{"formula": "amorphous gallium-zinc oxide (2:1 Ga:Zn)", "case": "O atom (bonded to 3 Ga; 2.15 Å from the defect) at interstitial H (charge +1; as a hydroxyl; nearest metals Ga at 2.4 Å, Zn at 2.5 Å, Zn at 2.6 Å, Ga at 2.8 Å and Ga at 3.1 Å)", "xc": "r2SCAN", "remark": "not checked against measurements; a learned potential made the glass; without the cell's charged background, about 0.2 eV higher per unit of positive charge; with the core hole its sign may differ", "initial-state O 1s binding-energy shift (relative to its element's mean in the defect-free film) [eV]": 1.09, "initial-state O 1s binding-energy shift (relative to the same atom without the defect) [eV]": 0.28}
{"formula": "non-crystalline In–Ga–Zn oxide with [In]:[Ga]:[Zn] = 3:2:1", "case": "O atom (bonded to 1 In and 2 Ga; 2.74 Å from the defect) at an O vacancy holding two H (charge 0; as two H on metals; the missing O was bonded to 1 In, 1 Ga and 1 Zn; nearest metals Ga at 1.8 Å, Zn at 1.9 Å, In at 2.2 Å, Ga at 3.2 Å and Ga at 3.5 Å)", "xc": "r2SCAN", "remark": "not checked against measurements; a learned potential made the glass; with the core hole its sign may differ", "initial-state O 1s binding-energy shift (relative to its element's mean in the defect-free film) [eV]": 0.34, "initial-state O 1s binding-energy shift (relative to the same atom without the defect) [eV]": -0.07}
{"formula": "non-crystalline In–Ga–Zn oxide with [In]:[Ga]:[Zn] = 1:3:2", "case": "O atom (bonded to 1 In and 2 Ga; to 1 In, 2 Ga and 1 Zn without the defect; 3.78 Å from the defect) at an O vacancy with one H 3.9 Å away (charge -1; as H on metal; the missing O was bonded to 2 Ga and 1 Zn; the metals nearest to the vacant site are Zn at 1.2 Å, Ga at 1.8 Å, Ga at 2.2 Å, Zn at 3.1 Å and Zn at 3.6 Å)", "xc": "r2SCAN", "remark": "not checked against measurements; a learned potential made the glass; metals trap two of the electrons, and in HSE06 such forms are almost never as stable as charge +1; includes a lasting rearrangement of the glass; without the cell's charged background, about 0.2 eV higher per unit of positive charge; with the core hole its sign may differ", "initial-state O 1s binding-energy shift (relative to its element's mean in the defect-free film) [eV]": -0.59, "initial-state O 1s binding-energy shift (relative to the same atom without the defect) [eV]": -0.32}
{"formula": "amorphous indium-gallium oxide (1:5 In:Ga)", "case": "O atom (bonded to 3 Ga; 1.97 Å from the defect) at an O vacancy (charge +2; the missing O was bonded to 3 Ga; nearest metals Ga at 1.8 Å, Ga at 2.0 Å, Ga at 2.3 Å, Ga at 2.5 Å and Ga at 3.2 Å)", "xc": "r2SCAN", "remark": "not checked against measurements; a learned potential made the glass; includes a lasting rearrangement of the glass; without the cell's charged background, about 0.2 eV higher per unit of positive charge; with the core hole its sign may differ", "initial-state O 1s binding-energy shift (relative to its element's mean in the defect-free film) [eV]": -0.14, "initial-state O 1s binding-energy shift (relative to the same atom without the defect) [eV]": 0.13}
{"formula": "amorphous In-Ga oxide (In:Ga = 1:1)", "case": "O atom (bonded to 2 In and 1 Ga; 3.28 Å from the defect) at an O vacancy with one H 2.4 Å away (charge -1; as H on metal; the missing O was bonded to 1 In and 2 Ga; the metals nearest to the vacant site are Ga at 1.3 Å, In at 1.9 Å, Ga at 2.2 Å, Ga at 3.6 Å and In at 3.6 Å)", "xc": "r2SCAN", "remark": "not checked against measurements; a learned potential made the glass; metals trap two of the electrons, and in HSE06 such forms are almost never as stable as charge +1; without the cell's charged background, about 0.2 eV higher per unit of positive charge; with the core hole its sign may differ", "initial-state O 1s binding-energy shift (relative to its element's mean in the defect-free film) [eV]": -0.18, "initial-state O 1s binding-energy shift (relative to the same atom without the defect) [eV]": -0.17}
{"formula": "non-crystalline In–Ga–Zn oxide with [In]:[Ga]:[Zn] = 10:1:1", "case": "O atom (neighbours Zn at 2.12 Å (which has 5 O), In at 2.13 Å (6 O), In at 2.14 Å (6 O), In at 2.26 Å (4 O); 3.0 Å from the defect) at an O vacancy holding one H (charge -1; as H on metal; the missing O was bonded to 4 In; nearest metals In at 2.0 Å, In at 2.4 Å, Zn at 2.6 Å, In at 2.8 Å and In at 2.8 Å)", "xc": "r2SCAN", "remark": "not checked against measurements; a learned potential made the glass; it may ionize in a larger cell; metals trap two of the electrons, and in HSE06 such forms are almost never as stable as charge +1; includes a lasting rearrangement of the glass; without the cell's charged background, about 0.2 eV higher per unit of positive charge; with the core hole its sign may differ", "initial-state O 1s binding-energy shift (relative to its element's mean in the defect-free film) [eV]": 0.29, "initial-state O 1s binding-energy shift (relative to the same atom without the defect) [eV]": 0.57}
{"formula": "non-crystalline In–Ga–Zn oxide with [In]:[Ga]:[Zn] = 2:3:1", "case": "O atom (bonded to 2 In and 2 Zn; 3.74 Å from the defect) at an O vacancy (charge +2; the missing O was bonded to 1 In and 2 Ga; nearest metals Ga at 1.9 Å, In at 2.0 Å, Ga at 2.2 Å, In at 2.9 Å and Ga at 3.6 Å)", "xc": "r2SCAN", "remark": "not checked against measurements; a learned potential made the glass; includes a lasting rearrangement of the glass; without the cell's charged background, about 0.2 eV higher per unit of positive charge; with the core hole its sign may differ", "initial-state O 1s binding-energy shift (relative to its element's mean in the defect-free film) [eV]": 0.04, "initial-state O 1s binding-energy shift (relative to the same atom without the defect) [eV]": 0.10}
{"formula": "non-crystalline In–Ga–Zn oxide with [In]:[Ga]:[Zn] = 1:1:4", "case": "O atom (bonded to 1 In and 3 Zn; 3.44 Å from the defect) at an O vacancy (charge 0; the missing O was bonded to 1 Ga and 2 Zn; nearest metals Ga at 1.5 Å, Zn at 1.7 Å, Zn at 2.2 Å, Zn at 3.1 Å and Zn at 3.2 Å)", "xc": "r2SCAN", "remark": "not checked against measurements; a learned potential made the glass; with the core hole its sign may differ", "initial-state O 1s binding-energy shift (relative to its element's mean in the defect-free film) [eV]": -0.60, "initial-state O 1s binding-energy shift (relative to the same atom without the defect) [eV]": 0.01}
{"formula": "am-In2O3", "case": "O atom (bonded to 4 In; 3.93 Å from the defect) at interstitial H (charge -1; as H on metal; nearest metals In at 1.9 Å, In at 2.0 Å, In at 2.8 Å, In at 3.0 Å and In at 3.3 Å)", "xc": "r2SCAN", "remark": "not checked against measurements; a learned potential made the glass; usually not the lowest form at this charge; without the cell's charged background, about 0.2 eV higher per unit of positive charge; with the core hole its sign may differ", "initial-state O 1s binding-energy shift (relative to its element's mean in the defect-free film) [eV]": 0.44, "initial-state O 1s binding-energy shift (relative to the same atom without the defect) [eV]": 0.09}
{"formula": "amorphous indium-zinc oxide (1:2 In:Zn)", "case": "O atom (bonded to 1 In and 3 Zn; 2.96 Å from the defect) at interstitial H (charge -1; as a hydroxyl; nearest metals Zn at 2.2 Å, Zn at 2.4 Å, Zn at 2.5 Å, Zn at 2.5 Å and Zn at 2.6 Å)", "xc": "r2SCAN", "remark": "not checked against measurements; a learned potential made the glass; it may ionize in a larger cell; metals trap two of the electrons, and in HSE06 such forms are almost never as stable as charge +1; includes a lasting rearrangement of the glass; without the cell's charged background, about 0.2 eV higher per unit of positive charge; with the core hole its sign may differ", "initial-state O 1s binding-energy shift (relative to its element's mean in the defect-free film) [eV]": -0.31, "initial-state O 1s binding-energy shift (relative to the same atom without the defect) [eV]": 0.15}
{"formula": "non-crystalline In–Ga–Zn oxide with [In]:[Ga]:[Zn] = 1:2:1", "case": "O atom (bonded to 1 Ga and 2 Zn; 3.14 Å from the defect) at interstitial H (charge -1; as H on metal; nearest metals Zn at 1.6 Å, Zn at 1.8 Å, Zn at 2.9 Å, In at 3.3 Å and Ga at 3.5 Å)", "xc": "r2SCAN", "remark": "not checked against measurements; a learned potential made the glass; usually not the lowest form at this charge; includes a lasting rearrangement of the glass; without the cell's charged background, about 0.2 eV higher per unit of positive charge; with the core hole its sign may differ", "initial-state O 1s binding-energy shift (relative to its element's mean in the defect-free film) [eV]": -0.30, "initial-state O 1s binding-energy shift (relative to the same atom without the defect) [eV]": -0.10}
{"formula": "amorphous In-Ga-Zn oxide (In:Ga:Zn = 1:4:1)", "case": "O atom (bonded to 1 In, 2 Ga and 1 Zn; to 1 In, 1 Ga and 1 Zn without the defect; 2.89 Å from the defect) at an O vacancy holding one H (charge -1; as H on metal; the missing O was bonded to 1 In, 1 Ga and 2 Zn; nearest metals Zn at 1.9 Å, Zn at 2.0 Å, Ga at 2.2 Å, In at 2.2 Å and Ga at 3.4 Å)", "xc": "r2SCAN", "remark": "not checked against measurements; a learned potential made the glass; metals trap two of the electrons, and in HSE06 such forms are almost never as stable as charge +1; includes a lasting rearrangement of the glass; without the cell's charged background, about 0.2 eV higher per unit of positive charge; with the core hole its sign may differ", "initial-state O 1s binding-energy shift (relative to its element's mean in the defect-free film) [eV]": -0.08, "initial-state O 1s binding-energy shift (relative to the same atom without the defect) [eV]": 0.27}
{"formula": "amorphous indium-zinc oxide (5:1 In:Zn)", "case": "O atom (bonded to 3 In and 1 Zn; 3.28 Å from the defect) at interstitial H (charge -1; as a hydroxyl; nearest metals Zn at 2.3 Å, Zn at 2.6 Å, In at 2.7 Å, In at 2.7 Å and In at 3.0 Å)", "xc": "r2SCAN", "remark": "not checked against measurements; a learned potential made the glass; it may ionize in a larger cell; metals trap two of the electrons, and in HSE06 such forms are almost never as stable as charge +1; includes a lasting rearrangement of the glass; without the cell's charged background, about 0.2 eV higher per unit of positive charge; with the core hole its sign may differ", "initial-state O 1s binding-energy shift (relative to its element's mean in the defect-free film) [eV]": 0.25, "initial-state O 1s binding-energy shift (relative to the same atom without the defect) [eV]": 0.29}
{"formula": "amorphous Ga-Zn oxide (Ga:Zn = 1:1)", "case": "O atom (bonded to 1 Ga and 3 Zn; 3.76 Å from the defect) at interstitial H (charge +1; as a hydroxyl; nearest metals Zn at 2.3 Å, Ga at 2.3 Å, Zn at 2.4 Å, Ga at 2.6 Å and Ga at 2.6 Å)", "xc": "r2SCAN", "remark": "not checked against measurements; a learned potential made the glass; without the cell's charged background, about 0.2 eV higher per unit of positive charge; with the core hole its sign may differ", "initial-state O 1s binding-energy shift (relative to its element's mean in the defect-free film) [eV]": 0.65, "initial-state O 1s binding-energy shift (relative to the same atom without the defect) [eV]": 0.42}
{"formula": "amorphous In-Zn oxide (In:Zn = 2:1)", "case": "O atom (bonded to 2 In and 2 Zn; 3.26 Å from the defect) at an O vacancy (charge +2; the missing O was bonded to 1 In and 3 Zn; nearest metals Zn at 1.9 Å, Zn at 2.3 Å, Zn at 2.4 Å, In at 2.5 Å and In at 3.3 Å)", "xc": "r2SCAN", "remark": "not checked against measurements; a learned potential made the glass; without the cell's charged background, about 0.2 eV higher per unit of positive charge; with the core hole its sign may differ", "initial-state O 1s binding-energy shift (relative to its element's mean in the defect-free film) [eV]": 0.10, "initial-state O 1s binding-energy shift (relative to the same atom without the defect) [eV]": -0.06}
{"formula": "amorphous In-Ga-Zn oxide (In:Ga:Zn = 5:1:6)", "case": "O atom (bonded to 1 In, 1 Ga and 2 Zn; 3.65 Å from the defect) at interstitial H (charge +1; as a hydroxyl; nearest metals Zn at 2.4 Å, In at 2.5 Å, In at 2.6 Å, In at 2.7 Å and In at 3.0 Å)", "xc": "r2SCAN", "remark": "not checked against measurements; a learned potential made the glass; the structure isn't a minimum in HSE06; without the cell's charged background, about 0.2 eV higher per unit of positive charge; with the core hole its sign may differ", "initial-state O 1s binding-energy shift (relative to its element's mean in the defect-free film) [eV]": 0.05, "initial-state O 1s binding-energy shift (relative to the same atom without the defect) [eV]": 0.21}